First-principles data

We ran DFT (LDA) on selenium incorporated on the nitrogen sublattice (Se_N) in AgNCO [P2_1/m] (1 of 12 replaced) (remark: doubtful: it includes the strain energy of another functional's geometry) and found that its substitution energy is 3.51 eV.

We ran DFT-HSE06 on chromium incorporated on the gallium sublattice (Cr_Ga) (site 2 of 2) in β-gallium(III) selenide [Cc] (1 of 12 replaced) and found that its substitution energy is 0.94 eV.